DFT results

gaseous InH3(C2H4) (name: (ethylene)trihydridoindium) was studied in PBE0-D3(BJ)//ωB97X-D3(BJ) (remark: not checked against measurements), where its VIE equals 9.80 eV, its adiabatic ionization energy (rearranged cation) equals 7.29 eV, its electron affinity E(optimized neutral) − E(optimized anion) equals 0.60 eV and its vertical electron detachment energy of the anion equals 1.81 eV. gaseous PH2(OSiMe3) (name: (trimethylsiloxy)phosphine) was studied in PBE0-D3(BJ)//ωB97X-D3(BJ) (remark: not checked against measurements), where its VIE equals 9.22 eV and its adiabatic ionisation potential (AIP) equals 8.16 eV. gaseous Sn(SiH3) (name: (silyl)tin) was studied in ωB97M-V//ωB97X-D3(BJ) (remark: not checked against measurements), where its VIE equals 7.21 eV, its adiabatic ionisation potential (AIP) equals 7.11 eV, its EA (vertical) equals 1.39 eV, its electron affinity E(optimized neutral) − E(optimized anion) equals 1.49 eV and its vertical electron detachment energy of the anion equals 1.55 eV. Within B2GP-PLYP-D3(BJ)//ωB97X-D3(BJ), gaseous SeO2Cl2 (name: dichlorodioxoselenium) (remark: not checked against measurements) is found to have a VIE of 12.27 eV, an adiabatic ionisation potential (AIP) of 11.57 eV, an EA (vertical) of 1.99 eV and a vertical electron detachment energy of the anion of 4.70 eV.